Crystal	Case	Theory	Remark	Result
(0001) face of alpha-quartz SiO2 bearing 9.7 fluorine atoms per square nanometer	etch step (*O)SiF3 + ClF3(g) → *OClF2 + SiF4(g) (ClF3 breaking the last Si-O back bond; once the site has reacted with 1 HF), 1.44 nm² cell	HSE06-D3(BJ)//r²SCAN+rVV10 with a ωB97M-V cluster correction	r2SCAN+rVV10 missed its lab check on barriers; a higher saddle may lie on the way; a lower path may exist; the saddle covers only a later part of the step; the saddle covers only part of the step	reverse barrier (from the adsorbed products) 1.76 eV
Ge(110) with H termination away from the reaction site	reaction AsH2* + H* → AsH* + H2(g) (elimination from an adsorbed fragment; the group's H leaves with the other site's H) at two bonded surface atoms (Ge-AsH2 and Ge-H), 1.36 nm² cell	RPBE//r²SCAN+rVV10	not checked against measurements; the path's product lies well above the lowest	reverse barrier (from the adsorbed products) 0.08 eV
Si0.5Ge0.5(100) (2×1) reconstruction with one Cl on each atom of the dimers	etch step Cl(g) → Cl (on the site's own Ge), with none of the surface's bonds parted, though Ge-Ge is stretched to 3.0 Å (the first reaction of Cl• near the Ge-Si dimer bond of (*Ge)2(*SiCl)GeCl), at a site where one Ge atom starts bonded to Cl at 2.16, Ge at 2.44, Ge at 2.45, Si at 2.47 Å, 1.22 nm² cell	rev-vdW-DF2//r²SCAN+rVV10	r2SCAN+rVV10 missed its lab check on barriers; a structure isn't fully relaxed; another bond may react more easily; its electronic state is in doubt; one random arrangement of the alloy; semilocal DFT tends to lower or remove radicals' barriers; the etchant has already bound at the start; the saddle covers only part of the step; the saddle may be that of another motion	reverse barrier 0.08 eV
(110) surface of silicon with every outermost atom terminated by a single hydrogen atom	etch step (*Si)(*SiH)2SiH + H2O(g) + H2O(g) → (*SiH)2SiH(OH) + *SiH + H2O(g) (H2O breaking the Si-Si back bond, with a second H2O as the proton's relay), 1.25 nm² cell	HSE06-D3(BJ)//r²SCAN+rVV10 with a CCSD(T) cluster correction	r2SCAN+rVV10 missed its lab check on barriers; a higher saddle may lie on the way; a lower path may exist; the saddle covers only a later part of the step; the saddle covers only part of the step	reverse barrier (from the adsorbed products) 1.97 eV
near-interface oxygen vacancy in a-Al2O3/a-SiO2	5.2 Å into the amorphous Al2O3 from interface 1, total charge 0, reaction: among the atoms of the O vacancy + H2, a step that breaks Al-O, Al-H, Al-H, Al-O, Al-H and Al-O and forms Al-O, Al-O, Al-O and Al-H	HISS	one path at one site in one model; a more direct path may be much lower; the products have a lower arrangement; the end differs between HSE06 and r2SCAN; not checked against measurements	reverse barrier 0.39 eV
amorphous Si3N4 with 4.3 F and 4.3 NH per nm²	etch step (*N)2(*NH)SiF + HCl(g) → (*N)(*NH)SiClF + *NH (HCl breaking the Si-N back bond (to *N)), at the Si that starts bonded to F at 1.59, N at 1.69, N at 1.80 and N at 1.84 Å, whose 1.80 Å bond breaks, 1.16 nm² cell	rev-vdW-DF2//r²SCAN+rVV10	r2SCAN+rVV10 missed its lab check on barriers; a ligand bridges two atoms, which the equation doesn't show; its edge-sharing tetrahedra may be unusually reactive; one patch of a glass that a learned potential made; one site of one small amorphous model; the surface is metastable, as it has a lower form	reverse barrier 0.38 eV
regular Si–O bond near the SiO2/Al0.25Ga0.75N interface on the polar faces	1.4 Å into the amorphous SiO2 from interface 2, the N face, (000-1), of Al0.25Ga0.75N against SiO2, total charge 0, reaction: Si-O + H2 → Si-H + H-O	HISS	one path at one site in one model; the bonds that change differ from those named; the products have a lower arrangement; not checked against measurements	reverse barrier 1.31 eV
GaN(10-10) terminated by Ga–NH2 and N–H groups (one per surface Ga and N, respectively)	reaction NH2* + HCOOH → O2CH* + NH3 (surface group's replacement), 0.99 nm² cell	RPBE//r²SCAN+rVV10	not checked against measurements; a barrierless path may exist; a higher saddle may lie on the way; the saddle covers only a later part of the step; the saddle covers only part of the step	reverse barrier (from the adsorbed products) 0.75 eV